{"formula": "tetragonal Dy5Ni2Sb", "sg": "#140", "xc": "DFT-r2SCAN", "(1/ρ)(dρ/dT) at 300 K [% per K]": 0.34, "volume resistivity at 77 K [μΩ·cm]": 44, "8 nm wire resistivity at 300 K along the best of three axes [μΩ·cm]": 190, "current-weighted carrier mean free path ℓ (300 K) [nm]": 1.6, "Drude scattering time τ at 300 K [fs]": 5.8, "electronic thermal conductivity from the Wiedemann–Franz law at 300 K [W/mK]": 3.8}
{"formula": "rhombohedral ScZrN2", "sg": "#166", "xc": "DFT-r2SCAN", "(1/ρ)(dρ/dT) at 300 K [% per K]": 0.48, "volume resistivity at 77 K [μΩ·cm]": 0.74, "8 nm wire resistivity at 300 K along the best of three axes [μΩ·cm]": 26, "current-weighted carrier mean free path ℓ (300 K) [nm]": 8.0, "Drude scattering time τ at 300 K [fs]": 8.5, "electronic thermal conductivity from the Wiedemann–Franz law at 300 K [W/mK]": 54}
{"formula": "A15 W3Si", "sg": "#223", "xc": "PBEsol + SOC", "(1/ρ)(dρ/dT) at 300 K [% per K]": 0.36, "volume resistivity at 77 K [μΩ·cm]": 2.4, "8 nm wire resistivity at 300 K along the best of three axes [μΩ·cm]": 30, "current-weighted carrier mean free path ℓ (300 K) [nm]": 6.6, "Drude scattering time τ at 300 K [fs]": 9.4, "electronic thermal conductivity from the Wiedemann–Franz law at 300 K [W/mK]": 46}
{"formula": "Heusler ScCu2Ga", "sg": "Fm-3m", "xc": "DFT-r2SCAN", "(1/ρ)(dρ/dT) at 300 K [% per K]": 0.35, "volume resistivity at 77 K [μΩ·cm]": 3.2, "8 nm wire resistivity at 300 K along the best of three axes [μΩ·cm]": 29, "current-weighted carrier mean free path ℓ (300 K) [nm]": 8.1, "Drude scattering time τ at 300 K [fs]": 11, "electronic thermal conductivity from the Wiedemann–Franz law at 300 K [W/mK]": 42}